Zr3Ce (110) (space group Pm-3m) was studied in DFT (PBE), where its surface energy equals 1.5 J/m2.
Within r2SCAN meta-GGA, KCl3 (space group Pbca) is found to have an electronic permittivity by r2SCAN of 3.01.
Cs2Li2Pt3Ga4 (space group P-3m1) was studied in DFT (PBE), where its density equals 6.63 g/cm³, its energy above competing phases equals 10 meV/atom, its cohesive energy equals 3.40 eV/atom and its states at Fermi level equals 0.46 per eV per atom.
Within r2SCAN meta-GGA, Al4BaNaO6N (space group P31c) is found to have an energy of formation of -2.9 eV/atom.
Within DD-r2SCANH with spin-orbit coupling, sulvanite VCu3S4 (space group P-43m) is found to have an excess of the least direct gap over the band gap by DD-r2SCANH of 0.38 eV.
AgNa3S2 (space group Ibam) (ion: Ag, by: vacancy) was studied in the learned potential PET-MAD (on structures that it relaxed and DFT didn't), where its migration barrier for Ag by vacancies, by a learned potential equals 0.34 eV.
RbI7 (space group Pc) was studied in r2SCAN+rVV10, where its net moment equals 0.0 μB/atom.
trigonal ZrLi2F6 was studied in r2SCAN meta-GGA, where its energy of formation equals -3.7 eV/atom.